Computed values

* amorphous InGaZnO4 of low density (5.24 g/cm³), O atom (bonded to 2 In and 1 Ga; 3.50 Å from the defect) at an O vacancy (charge 0; the missing O was bonded to 3 In and 1 Zn; nearest metals In at 1.5 Å, In at 2.0 Å, Zn at 2.8 Å, In at 2.8 Å and In at 3.3 Å): r2SCAN meta-GGA (remark: such values missed their lab check; a learned potential made the glass) C_Q (e²qQ/h) of ¹⁷O 5.31 MHz, quadrupole asymmetry parameter η 0.42